Calculated properties

1. the gas-phase ion-pair formation e⁻ + TeH(NCO) → TeH⁺ + NCO⁻ + e⁻: r2SCAN-D4//ωB97X-D3(BJ) (remark: not checked against measurements) thermodynamic threshold energy at 0 K 8.02 eV
2. H at the coincidence interface of Cu(111) with bcc Ta(110), 0.78 nm² of interface per solute atom, supercell with 14:10 surface cells, rotation angle 10.2°, in-plane strains in Ta of 3.1% and -2.7%: RPBE (remark: not checked against measurements; an idealized interface, with no sites tried inside the Ta) solute trapping energy at the most stable trap site relative to an interstitial site in bulk Cu, negative if trapped -0.75 eV